DFT results

NiAsO2 [#1], in the ferromagnetic phase; GGA-PBEsol (remark: doubtful); atomic volume 12.5 Å3/atom